Simulation summary

Crystal, Symmetry, Theory, Density of states within about 0.2 eV of the Fermi level [states/eV per atom]
CoNi2Al4, "R-3m, #166", SCAN+rVV10, 0.224